Calculated properties

Ti2Ru3As2 (space group R3m, no. 160), (01-12) face, Ru-terminated, with 2 Ti beneath, from the bulk band edges by r²SCAN => valence band maximum below the vacuum level 3.94 eV
In2GeSe4 (space group C2/m, no. 12), (110) face, Se-terminated, with In beneath, from the bulk band edges by r2SCAN+rVV10 => electron affinity (EA) 4.87 eV
scheelite-type CaWO4, point defect Nb_W by DD-RSH-CAM (remark: further charges may be stable) => E(0/+) - E_VBM 2.39 eV, E_CBM - E(0/+) 4.95 eV, E(−/0) - E_VBM 2.48 eV, E_CBM - E(−/0) 4.85 eV
CaTi2O4-type MgAl2O4, point defect V_O, 8f lattice site located at 0, 0.27, 0.61 by DD-RSH-CAM (remark: further charges may be stable) => E(+/2+) - E_VBM 4.87 eV, E_CBM - E(+/2+) 4.23 eV, E(0/+) - E_VBM 5.27 eV, E_CBM - E(0/+) 3.82 eV
Rb3Ta(O2)4 (space group I-42m, no. 121), (101) face, terminated by half a layer of Rb, with O beneath, from the bulk band edges by HSE => valence band maximum below the vacuum level 5.04 eV
spinel ZnIn2O4, point defect H_i, in the growth limit that most favours this defect by r2SCAN with HSE06 band edges => formation energy in the +1 charge state with the Fermi level at the valence band maximum -1.63 eV, formation energy in the 0 charge state with the Fermi level at the valence band maximum 1.30 eV
CaY2S4 (space group Pnma, no. 62), point defect Tb_Ca by r2SCAN with HSE06 band edges (remark: further charges may be stable; 4f levels left out) => E(0/+) - E_VBM 2.43 eV, E_CBM - E(0/+) 0.03 eV
celestine (SrSO4) (space group Pnma), interstitial Li, in the growth that favours it most by r2SCAN with HSE06 band edges (remark: further charges may be stable) => formation energy in the +1 charge state with the Fermi level at the valence band maximum -3.28 eV